- a-InGaZnO4, O atom (bonded to 2 Ga and 3 Zn; to 2 Ga and 2 Zn without the defect; 3.16 Å from the defect) at an O vacancy holding one H (charge -1; as H on metal; the missing O was bonded to 1 In and 3 Zn; nearest metals In at 1.4 Å, Zn at 2.2 Å, Zn at 2.4 Å, Zn at 3.0 Å and In at 3.2 Å): r2SCAN (remark: not checked against measurements; a learned potential made the glass; metals trap two of the electrons, and in HSE06 such forms are almost never as stable as charge +1; includes a lasting rearrangement of the glass; without the cell's charged background, about 0.2 eV higher per unit of positive charge; with the core hole its sign may differ) initial-state O 1s binding-energy shift (relative to its element's mean in the defect-free film) 0.11 eV, initial-state O 1s binding-energy shift (relative to the same atom without the defect) 0.40 eV